{"formula": "NaMoO2(AsO4)", "sg": "Pca21", "xc": "HSE", "computed Eg (direct) [eV]": 4.33}